With LDA + Landauer transport, we obtain for Co at the Σ3 (111)[1-10] symmetric tilt grain boundary (coherent twin) in fcc Cu (substituting for Cu, 1.51 solute atoms per nm²) (remark: the same calculation in r2SCAN missed its lab check on pure metals' clean boundaries; the solute hardly binds there; the solute's site lies off the boundary plane; the functionals differ widely on the added resistance; what a magnetic solute adds depends strongly on the functional; may not be converged) a specific resistance of one spin channel alone (spin up) of 0.133 fΩ m² and a specific resistance of one spin channel alone (spin down) of 0.491 fΩ m².
Calculations on the Mn-on-Al substitutional defect at a CsCl-type RuAl Σ5 (310)[001] symmetric tilt CSL boundary (1.18 solute atoms per nm²) with LDA + Landauer transport (remark: the same calculation in r2SCAN missed its lab check on pure metals' clean boundaries; what a magnetic solute adds depends strongly on the functional; may not be converged) yield a specific resistance of one spin channel alone (spin up) of 4.44 fΩ m² and a specific resistance of one spin channel alone (spin down) of 4.37 fΩ m².
With PBEsol + Landauer transport, we obtain for Mn at the (10-13)[1-210] symmetric tilt grain boundary in hcp Ru (substituting for Ru, 4.5 solute atoms per nm²) (remark: the same calculation in r2SCAN missed its lab check on pure metals' clean boundaries; the functionals differ widely on the added resistance; what a magnetic solute adds depends strongly on the functional; may not be converged) a specific resistance of one spin channel alone (spin up) of 0.727 fΩ m² and a specific resistance of one spin channel alone (spin down) of 0.852 fΩ m².
With LDA + Landauer transport, we obtain for Co at the Σ11 [1-10] symmetric tilt grain boundary with (113) boundary plane in fcc Rh (substituting for Rh, 1.19 solute atoms per nm²) (remark: the same calculation in r2SCAN missed its lab check on pure metals' clean boundaries; what a magnetic solute adds depends strongly on the functional; may not be converged) a specific resistance of one spin channel alone (spin up) of 0.455 fΩ m² and a specific resistance of one spin channel alone (spin down) of 0.423 fΩ m².
With PBEsol + Landauer transport, we obtain for the Mn-decorated Σ9 (114)[1-10] symmetric tilt grain boundary in bcc Mo (substituting for Mo, 2.37 solute atoms per nm²) (remark: the same calculation in r2SCAN missed its lab check on pure metals' clean boundaries; what a magnetic solute adds depends strongly on the functional; the functionals differ on the solute's moment; may not be converged; its magnetic state is unsure) a specific resistance of one spin channel alone (spin up) of 1.66 fΩ m² and a specific resistance of one spin channel alone (spin down) of 1.66 fΩ m².